{"formula": "underdense amorphous InGaZnO4 of density 5.24 g/cm³", "case": "O atom (of a hydroxyl; neighbours In at 2.02 Å (which has 4 O), In at 2.12 Å (5 O); H at 0.996 Å; 1.0 Å from the defect) at interstitial H (charge +1; as a hydroxyl; nearest metals Zn at 2.4 Å, In at 2.5 Å, In at 2.7 Å, In at 2.7 Å and Zn at 3.6 Å), 1 eV broadening applied, energy calibrant: measured ZnO peak", "xc": "LAK with a full core hole on r2SCAN geometries", "remark": "not checked against measurements; a learned potential made the glass", "maximum cross-section σ_max of the 1st of 2 O K-edge absorption peaks [Mb]": 0.59, "peak absorption cross section at the oxygen K edge (2nd peak out of 2) [Mb]": 1.37}
{"formula": "non-crystalline In–Ga–Zn oxide with [In]:[Ga]:[Zn] = 3:2:1", "case": "O atom (neighbours Ga at 1.86 Å (which has 4 O), Zn at 2.10 Å (5 O), In at 2.13 Å (6 O), In at 2.44 Å (5 O)), defect-free quenched configuration #2, spectral broadening 1 eV, measured ZnO peak used as the energy calibration standard", "xc": "LAK with a full core hole on r2SCAN geometries", "remark": "not checked against measurements; a learned potential made the glass", "maximum cross-section σ_max of the 1st of 2 O K-edge absorption peaks [Mb]": 1.10, "peak absorption cross section at the oxygen K edge (2nd peak out of 2) [Mb]": 0.80}